first transition state in the aqueous cleavage of the Si-O bond of Si(C2H5)(OH)2-OSiH3 (a cluster model of a low-k film or a silane's monolayer) by H3PO4, 3 further explicit waters, etchant at 1 mol/L, associative path; at this point: Si-O forms and H transfer / ωB97M-V/SMD//B3LYP-D4 / Si–O(leaving group) Wiberg bond index: 0.74 / intrinsic atomic orbital (IAO) charge on the Si center: 1.78 e / IAO charge on the leaving O: -1.00 e / Wiberg bond index of the forming Si–O bond: 0.19
second intermediate in the aqueous cleavage of the Si-O bond of Si(OSiH3)2(OH)-OSiH3 (a cluster model of SiO2) by water (helped by H2PO4⁻), 3 further explicit waters, etchant at 1 mol/L, associative path; at this point: adduct / ωB97M-V/SMD//B3LYP-D4 / Si–O(leaving group) Wiberg bond index: 0.49 / intrinsic atomic orbital (IAO) charge on the Si center: 1.85 e / IAO charge on the leaving O: -0.98 e
fourth transition state in the aqueous cleavage of the Si-O bond of Si(OSiH3)2F-OSiH3 (a cluster model of SiO2) by F⁻, 3 further explicit waters, etchant at 1 mol/L, associative path; at this point: Si-O breaks / ωB97M-V/SMD//B3LYP-D4 / Si–O(leaving group) Wiberg bond index: 0.19 / intrinsic atomic orbital (IAO) charge on the Si center: 1.90 e / IAO charge on the leaving O: -0.86 e
the fourth transition state in the aqueous cleavage of the Si-O bond of SiF2-O in the ring SiF2O(SiH2O)4 (a cluster model of SiO2) by F⁻, 3 further explicit waters, etchant at 1 mol/L, associative path; at this point: Si-O breaks / ωB97M-V/SMD//B3LYP-D4 / Si–O(leaving group) Wiberg bond index: 0.04 / intrinsic atomic orbital (IAO) charge on the Si center: 1.98 e / IAO charge on the leaving O: -0.91 e